Computed values

oxygen-deficient m-HfO2, S.G. P21/c, 1.56% of the oxygen sublattice vacant without charge compensation, coherent with the polar phase's (111) plane at 0% biaxial strain, in its own energetically preferred orientation, Hf32O63 simulation cell | r2SCAN+rVV10 (remark: the monoclinic phase is strongly distorted) | average Born effective charge of Hf: 5.16 e | average Born effective charge of O: -2.62 e
monoclinic (P21/c) Hf0.5Zr0.5O2, clamped to the polar phase's (001) plane at -3% biaxial strain, in its own lowest orientation, one quasi-random Hf16Zr16O64 cell | r2SCAN+rVV10 | average Born effective charge of Hf: 5.20 e | average Born effective charge of Zr: 5.28 e | average Born effective charge of O: -2.62 e
HfO2 in the tetragonal P42/nmc phase, pinned to the (101) surface mesh of the polar phase at +1% biaxial strain, own lowest-energy film orientation | r2SCAN+rVV10 | average Born effective charge of Hf: 5.26 e | average Born effective charge of O: -2.63 e
O-deficient t-Hf0.25Zr0.75O2 (P42/nmc) with 3.12% of O sites vacant and uncompensated, fully relaxed Zr24Hf8O62 supercell, one special quasi-random structure | r2SCAN+rVV10 | average Born effective charge of Hf: 5.45 e | average Born effective charge of Zr: 5.26 e | average Born effective charge of O: -2.74 e
oxygen-deficient m-Hf0.5Zr0.5O2, S.G. P21/c, 1.56% of the oxygen sublattice vacant without charge compensation, in-plane lattice fixed to the polar phase's (001) plane at +2% biaxial strain, most stable orientation of this phase, one Hf16Zr16O63 special quasirandom structure | r2SCAN+rVV10 | average Born effective charge of Hf: 5.22 e | average Born effective charge of Zr: 5.13 e | average Born effective charge of O: -2.63 e